First-principles data

Calculations on Ba2Cu2HfS5 (C2/m) with PBEsol yield a lowest ω_opt(Γ) (< 0 if imaginary) of 52.66 cm^-1.

With r2SCAN, we obtain for Mn5FeAu2N2 (I4/mmm) a magnetic moment of 2.1 μ_B/atom.

Calculations on Hf2PtNiSi2 (R3m) (on the lattice of Ti2PtNiSi2) with PET-OMat-S (machine-learned potential) yield a C44 of 102.5 GPa, a VRH Poisson's ratio of 0.322, an isotropic aggregate V_P of 5.644 km s⁻¹, a polycrystalline shear wave velocity of 2.891 km s⁻¹ and a Debye characteristic temperature from elastic data of 384.1 K.

Calculations on LiSbS₂ (No. 62) (at 3 GPa) with HSE06 yield a strong-absorption edge at α = 10 × 10⁴ cm⁻¹ of 2.759 eV, a reflectivity R(λ = 589 nm) of 25.88 %, an index of refraction at 589 nm of 3.071, an imaginary refractive index (589 nm) of 0.000, an index of refraction at 193 nm of 1.684 and an imaginary refractive index (193 nm) of 2.075.